t-hafnium oxide; LDA (remark: doubtful: it includes the strain energy of another functional's geometry); total-energy difference E − E_Pca21 24.11 meV atom⁻¹